DFT results

## Ni2Cu5 [C2/m]
r2SCAN results
formation energy: 0.03 eV atom⁻¹